{"formula": "AlCu2Ac", "sg": "#166", "xc": "r²SCAN", "volume [Å³/atom]": 21.2}